First-principles data

| Formula | Symmetry | System | Functional | Remark | Result |
|---|---|---|---|---|---|
| Ba2SrI6 | P-62m, #189 | under uniaxial strain of +1.6% in the [11-20] direction | vdW-DF-cx | - | volume 39.3 Å3/atom |
| TaAg5 | C2/m, #12 | - | PET-OMat-S (machine-learned potential) | - | formation energy per atom 0.20 eV per atom |
| PbCuSbTe3 | P21/m, #11 | - | r2SCAN | - | volume 30.5 Å3/atom |
| Ta2FeCu | P4/mmm, #123 | - | r2SCAN | - | density ρ 13.66 g/cm^3; nearest-neighbor distance averaged over all atoms 2.659 Å; a 3.095 Å; length of lattice vector c 6.106 Å; average of the 14 shortest interatomic distances from the Ta site 2.845 Å |
| KPH | P1, #1 | - | BEEF-vdW | - | computed E_g 1.88 eV |
| Nb2MnAu9 | P4/mmm, #123 | - | HSE06 | doubtful: it includes the strain energy of another functional's geometry | formation energy per atom 0.07 eV per atom |
| Ga5AlP2As4 | Pmm2, #25 | under +5.4% shear between [010] and [001] | HSE06@PBE | - | computed E_g 1.49 eV |
| La2Mn2Al2C | C2/m | spins alternating (010) planes | BEEF-vdW | - | electronic density of states near the Fermi level (within about 0.4 eV) 0.924 states/eV per atom; largest on-site spin moment 1.919 Bohr magnetons |
| Cs4CrTe4 | I-42m, #121 | - | MACE-MPA-0+D3(BJ) (machine-learned potential) | - | lowest optical phonon frequency at Γ (imaginary shown as negative) 28.32 cm-1 |
| Ba2SrTlO | P4/mmm | - | MS-PBEl | - | formation energy per atom -1.25 eV per atom |
| Ba2Pd2TeSeO12 | C2, #5 | lattice fixed to that of Ca2Pd2TeSeO12 | r2SCAN | - | directionally averaged hole effective mass (harmonic mean) 1.962 m₀ |
| Ba2LiAg3Al4 | P-4m2, #115 | lattice fixed to that of Ba2LiAg3Sn4 | r2SCAN | - | reflectance at 589 nm 63.43 %; refractive index at 589 nm 1.642; absorption index k at 589 nm 3.314; refractive index at 193 nm 0.677; absorption index k at 193 nm 1.501 |